compound  system  method  remark  occupied Kohn–Sham level of H with respect to the conduction-band bottom at charge -1 [eV]
H at an interstitial site in amorphous InGaZnO4 formed by cooling at 3 K/ps  mean over sites  r²SCAN  a learned potential made the glass; probably too shallow; leaves out levels buried in the valence band, so may be too shallow  -1.01
hydrogen interstitial (H_i) in a-In-Ga-Zn-O with In:Ga:Zn = 3:1:1  mean over sites  DD-PBE0  a learned potential made the glass; leaves out levels buried in the valence band, so may be too shallow  -2.52
hydrogen interstitial (H_i) in a-In-Ga-Zn-O with In:Ga:Zn = 2:3:1  mean over sites  HISS  a learned potential made the glass; leaves out levels buried in the valence band, so may be too shallow  -3.01
hydrogen interstitial (H_i) in a-In-Ga-Zn-O with In:Ga:Zn = 1:4:1  mean over 3 sites with 1 In around the site  HSE  a learned potential made the glass; probably too shallow; leaves out levels buried in the valence band  -2.27
a-In-Ga-O (In:Ga = 1:2) containing an H_i defect  mean over 5 sites with 1 Ga around the site  HSE  a learned potential made the glass; probably too shallow; leaves out levels buried in the valence band  -2.56